First-principles data

crystal  space group  case  functional  direction-averaged lattice thermal conductivity κ_lat at 300 K from the HSE06 phonon BTE [W m-1 K-1]  lowest directional lattice thermal conductivity at 300 K from the Boltzmann transport equation with HSE06 [W m-1 K-1]  HSE06 Boltzmann-transport lattice thermal conductivity anisotropy (highest/lowest direction) at 300 K  phonon ⟨Γ/ω⟩ at 300 K (HSE06, BTE) [%]  wave-like tunneling fraction of κL at 300 K from the Boltzmann transport equation with HSE06 [%]  lab value
CuIn2PS2  I-4m2, no. 119  temperature: 300  Boltzmann equation in the hybrid HSE06  8.30  7.24  1.22  2.40  1.15  -
Cu2CdSnTe2Se2  Fmm2, no. 42  temperature: 300  Boltzmann equation in the hybrid HSE06  3.92  3.58  1.17  3.49  2.51  -
MgTa2O6 (magnesium ditantalate)  P4_2/mnm, no. 136  temperature: 300  Boltzmann equation in the hybrid HSE06  6.74  6.10  1.16  2.99  8.20  -
rhombohedral tetraaluminium tricarbide  -  temperature: 300  Boltzmann equation in the hybrid HSE06  29.36  28.85  1.03  1.20  1.00  -
low-temperature monoclinic bismuth orthophosphate  -  temperature: 300  Boltzmann equation in the hybrid HSE06  1.20  1.00  1.48  5.50  37.45  -
high-pressure clinoenstatite (magnesium metasilicate)  -  temperature: 300  Boltzmann equation in the hybrid HSE06  10.53  7.49  2.19  1.18  5.69  MgSiO3 (enstatite, Pbca): thermal conductivity 4.5 W/(m K) (298 K, average of literature measurements, mostly 20-35 C)
IrSb2  P2_1/c, no. 14  temperature: 300  Boltzmann equation in the hybrid HSE06  21.92  19.17  1.24  0.21  0.33  -
ordered Mg0.5Hg0.5Se0.5S0.5  P3m1, no. 156  temperature: 300  Boltzmann equation in the hybrid HSE06  3.30  2.15  1.80  4.16  3.01  -